| compound | symmetry | theory | DOS at the Fermi level [per eV per atom] | unenhanced Sommerfeld coefficient γ [mJ/(mol K²)] |
|---|---|---|---|---|
| Fe₇ZnAl₄ | P-3m1, no. 164 | DFT-r2SCAN | 0.45 | 12.7 |